Computed values

formula & space group & case & functional & result & experimental value \\
\hline
HgPb2SnS4 & P2/m & - & DFT-r2SCAN & calculated bandgap energy 0.00 eV & - \\
Mg3ZnSe4 & Cmmm & - & DFT-r2SCAN & a-axis lattice constant 7.671 Å; lattice parameter b 10.89 Å; lattice constant c 3.835 Å; D_calc 4.709 g/cm3; average nearest-neighbour interatomic distance 2.698 Å; average distance d_avg from Se to the 6 nearest atoms 2.716 Å & - \\
orthorhombic MoSiO₄(100) & Cmmm & t_film = 12.7 Å & DFT-PBEsol & surface formation energy 1.22 J m-2 & - \\
orthorhombic GePb₂SiC₃Sn & Pmm2 & - & DFT-r2SCAN & formation enthalpy 0.84 eV per atom & - \\
tetragonal ordered Cd₀.₈Hg₀.₂S(100) & I4̄m2 & t_film = 6.3 Å & LAK & E_vac − E_VBM 6.11 eV & - \\
WMoGe₂Si₂ & - & slab model of the (100) surface, ≈8-Å-thick layer, indices in the ordered crystal's lattice basis & DFT-PBE & a-axis lattice constant 3.281 Å; lattice parameter b 6.570 Å; average nearest-neighbour interatomic distance 2.593 Å; distance between the outermost atomic planes 6.927 Å & - \\
monoclinic In₃AlGaP₅ & Cm & - & HSE06@PBE & calculated bandgap energy 1.95 eV & - \\
hexagonal BN & P6̄m2 & nanosheet, 3-layer stack & r2SCAN+rVV10 & E_vac − E_VBM 6.02 eV & - \\
monoclinic In₄PAsSb₂ & Cm & Si dopant on a Sb site (site 2 of 2), with 12.5% silicon and +3% equibiaxial strain parallel to (001) in the ordered crystal's frame & DFT-PBEsol & density of states within about 0.4 eV of the Fermi energy 0.126 states/eV per atom & - \\
Co4SiGe3 & Cm & (010) surface, 9.1 Å film & DFT-PBEsol & surface formation energy 1.99 J m-2 & - \\
Au(001) & - & t_film = 6.2 Å & revPBE+D3(BJ) & work function φ 5.13 eV & work function 5.47 eV (fcc, single crystal, (001) face) \\
rhombohedral CoNiSi₄(112̄0) & R3̄m & t_film = 7.5 Å & DFT-PBE & density of states within about 0.2 eV of the Fermi energy 0.434 states/eV per atom & - \\